- KNbO3 (Pm), La substituting for K, 1 in 6: rVV10 (remark: doubtful: it includes the strain energy of another functional's geometry) ΔE_sub -3.07 eV
- RuCuAl3 (I4mm): BLYP electronic DOS in a window of about ±0.2 eV centered on the Fermi energy 0.250 states/eV per atom
- Ga₃CuPd₄Ce₂ (P-4m2): DFT-PBEsol average volume per atom 18.0 Å³/atom
- NiPt₂Ti₃Ge₃ (Imm2): DFT-PBEsol average volume per atom 16.4 Å³/atom
- AgScTe₂(10-10) surface (P-3m1), 10.8 Å film: DFT-PBEsol E_surf 0.52 J/m²
- Sb₂SeS₃ (Cm): PET-OMat-S+D3(BJ) (machine-learned potential) isotropic shear modulus μ (Hill approximation) 19.72 GPa, Young's modulus (Voigt–Reuss–Hill average) 49.71 GPa, highest Γ-point phonon frequency of the simulation cell 363.5 1/cm, formation energy referenced to the C2/m phases of SbSe₂ and SbS₂ 2.705 meV atom⁻¹, Poisson's ratio (Hill) 0.261
- Hf3RhPd2Al3 (P-62m), (10-10) surface, 18.6 Å film: HSEsol electronic DOS in a window of about ±0.2 eV centered on the Fermi energy 0.450 states/eV per atom
- Ga8As3Sb5 (Amm2), Te substituting for Sb (site 3 of 4), 1 in 10: r²SCAN+D3(BJ) (remark: doubtful) ΔE_sub 0.34 eV
- Zn₂RuSc₂ (I4/mmm), Mg_Zn, 1 in 10: DFT-PBEsol electronic DOS in a window of about ±0.4 eV centered on the Fermi energy 0.402 states/eV per atom
- Ti3WCo2 (P4/mmm): DFT-PBEsol second-order elastic constant C33 312.6 GPa, second-order elastic constant C44 60.92 GPa, Poisson's ratio (Hill) 0.364, polycrystalline longitudinal elastic wave velocity vl 5.506 km s⁻¹, aggregate shear-wave velocity VS 2.549 km s⁻¹, Debye temperature derived from elastic moduli 357.6 K
- Hf4CrN3 (P63/mmc): MACE-MPA-0 (machine-learned potential) second-order elastic constant C44 98.72 GPa, Poisson's ratio (Hill) 0.279
- Pt7Cu2 (P-31m), Ag substituting for Cu, 1 in 6: DFT-r2SCAN length of lattice vector a 4.748 Å, unit-cell parameter c 6.798 Å, mean dopant-site bond length (CN = 12) 2.761 Å, relative variation of the volume per atom 1.195 %
- Al₂IrLa (R3m): MGGAC electronic DOS in a window of about ±0.4 eV centered on the Fermi energy 0.642 states/eV per atom
- Ni₇Zr₄Ge₆ (Im-3m), neutral Zr_Ni (4-fold site), 34-atom cell: r²SCAN+rVV10 electronic DOS in a window of about ±0.4 eV centered on the Fermi energy 0.704 states/eV per atom
- Al₄InP₃Sb₂ (R3m), Sn_In, 1 in 4: r²SCAN+SOC ΔE_sub 1.51 eV
- AlRu₄TaTi₂ (P4/mmm), Pd_Ru, 1 in 16: DFT-PBEsol ΔE_sub 0.72 eV
- Al₂GaYN₄ (Pm), Pb_Ga, 1 in 4: DFT-r2SCAN net μ_spin per cell 1 Bohr magnetons, highest spin magnetic moment among all atomic sites 0.212 Bohr magnetons
- Ti6NbBi (Amm2): DFT-r2SCAN length of lattice vector a 4.541 Å, unit-cell edge length b 6.724 Å, unit-cell parameter c 9.475 Å, mass density 6.763 g cm⁻³, ⟨dNN⟩ 2.753 Å, mean bond length at the Ti site for 10-fold coordination 2.909 Å
- CsCoC4O4 (I-4): DFT-r2SCAN length of lattice vector a 8.341 Å, unit-cell parameter c 5.332 Å
- Pb₄S₃Se(010) surface (P2₁/m), 8.4 Å film: DFT-HSE06 electron affinity 3.04 eV
- Ni₂Ru₃Fe₃Co₈ (Fmm2): SevenNet-l3i5 (machine-learned potential) highest Γ-point phonon frequency of the simulation cell 322.1 1/cm
- chalcopyrite AgGaSe2 (I-42d), Sn substituting for Ga, 1 in 8: PET-OMat-S+D3(BJ) (machine-learned potential) ΔE_sub 1.08 eV
- NiPt₂Cs₂Se₄ (Fmmm): DFT-PBEsol CBM effective mass 1.29 m_0
- Pt₅Ge₂ (C2/c): PET-MAD-S 1.6 (machine-learned potential) (remark: doubtful) lowest optical phonon frequency at Γ (imaginary shown as negative) 41.57 1/cm
- Bi₆TaO₁₂ (R-3), neutral Biᵢ, 38-atom cell: r²SCAN+SOC electronic DOS in a window of about ±0.4 eV centered on the Fermi energy 0.135 states/eV per atom
- V2Mo (I4/mmm), (110) surface, 10.6 Å film: DFT-PBEsol WF 4.78 eV
- InNi₂Te (Pbcm), neutral V_Te, 32-atom cell, from the pure elements: MACE-MPA-0 (machine-learned potential) ΔEf 2.46 eV
- HfNi2Ga (Fm-3m), (110) surface, 8.5 Å film: DFT-PBEsol WF 4.11 eV
- SnCdK₂S₄(100) surface (I-4), 10.9 Å film: HISS computed bandgap 3.37 eV [measured: bulk SnCdK2S4 (monoclinic): band gap 2.2 eV]
- In₂Pd₄ZrHf (P-6m2), neutral In_Pd (next to 3 Hf, 3 In, 4 Pd and 1 Zr), 32-atom cell: DFT-PBEsol electronic DOS in a window of about ±0.4 eV centered on the Fermi energy 0.545 states/eV per atom
- BaAuGe2 (Cmcm), (001) surface, 11.2 Å film: DFT-r2SCAN ⟨dNN⟩ 2.769 Å, slab thickness d between the centres of the outermost atoms 9.281 Å, shortest interatomic distance 2.410 Å
- thortveitite (Sc₂Si₂O₇), As_Sc, 1 in 8: DFT-r2SCAN (remark: doubtful: it includes the strain energy of another functional's geometry) ΔE_sub 8.13 eV